{"compound": "Ru2ZnGe", "space_group": "P4/mmm", "system": "(110) surface, 6.3 Å film", "method": "vdW-DF-cx", "remark": "doubtful: it includes the strain energy of another functional's geometry", "γ_surf [J/m2]": 2.00}
{"compound": "Ge₂Si₅C(1 0 0)", "space_group": "I4̄, tetragonal", "system": "thickness t = 10.5 Å", "method": "PET-OMat-S (machine-learned potential)", "γ_surf [J/m2]": 1.38}
{"compound": "β-ZrSi", "space_group": "Cmcm", "system": "(110) surface, 10.5 Å film", "method": "LDA", "remark": "doubtful: it includes the strain energy of another functional's geometry", "γ_surf [J/m2]": 2.71}
{"compound": "Al₆SbAs₅(101̄0)", "space_group": "P31m, trigonal", "system": "thickness t = 12.2 Å", "method": "PBE", "remark": "doubtful: it includes the strain energy of another functional's geometry", "γ_surf [J/m2]": 0.66}
{"compound": "TiSi", "space_group": "Cmmm", "system": "(100) surface, 9.1 Å film", "method": "SevenNet-l3i5 (machine-learned potential)", "γ_surf [J/m2]": 1.39}
{"compound": "MoFe₂B₄(0 0 1)", "space_group": "Immm, orthorhombic", "system": "thickness t = 12.5 Å", "method": "PBEsol", "γ_surf [J/m2]": 2.74}
{"compound": "wolfram(1 1 0)", "space_group": "Im3̄m, cubic", "system": "thickness t = 20.1 Å", "method": "PBEsol", "γ_surf [J/m2]": 3.59, "measured": "W (Im-3m): mean surface energy 2.8 J/m² (solid-vapor surface)"}
{"compound": "TlI", "space_group": "Fm-3m", "system": "(110) surface, 7.6 Å film", "method": "PET-MAD-S 1.6 (machine-learned potential)", "γ_surf [J/m2]": 0.20}
{"compound": "θ-tantalum(III) nitride(112̄0)", "space_group": "P6̄m2, hexagonal", "system": "thickness t = 4.4 Å", "method": "PBE", "remark": "doubtful: it includes the strain energy of another functional's geometry", "γ_surf [J/m2]": 3.24}
{"compound": "TiNbRu₂(1 1 0)", "space_group": "P4/mmm, tetragonal", "system": "thickness t = 8.6 Å", "method": "PBEsol", "γ_surf [J/m2]": 2.55}
{"compound": "Sc3In2N5", "space_group": "C2/m", "system": "(100) surface, 18.4 Å film", "method": "PBE", "remark": "doubtful: it includes the strain energy of another functional's geometry", "γ_surf [J/m2]": 2.19}
{"compound": "Zr₂Pt₂GeSi(112̄0)", "space_group": "R3m, rhombohedral", "system": "thickness t = 8.7 Å", "method": "PBEsol", "remark": "doubtful: it includes the strain energy of another functional's geometry", "γ_surf [J/m2]": 2.24}
{"compound": "NiCu(1 1 0)", "space_group": "C2/m, monoclinic", "system": "thickness t = 9.5 Å", "method": "PBEsol", "γ_surf [J/m2]": 2.48}
{"compound": "Ti₂HfCN₂(0 1 0)", "space_group": "Immm, orthorhombic", "system": "thickness t = 8.9 Å", "method": "PET-OMat-S (machine-learned potential)", "γ_surf [J/m2]": 1.12}
{"compound": "TiAl₂(0 0 1)", "space_group": "Cmcm, orthorhombic", "system": "thickness t = 7.5 Å", "method": "SevenNet-0 (machine-learned potential)", "γ_surf [J/m2]": 1.44}
{"compound": "CuBiTeSe(0 1 0)", "space_group": "Pmc2₁, orthorhombic", "system": "thickness t = 8.7 Å", "method": "PBE+D3", "remark": "doubtful: it includes the strain energy of another functional's geometry", "γ_surf [J/m2]": 0.34}